Calculated properties

crystal	space group	method	average distance from the Mo site to its 5 nearest neighbors [Å]
MoOF4	C2/c	r²SCAN+rVV10	1.819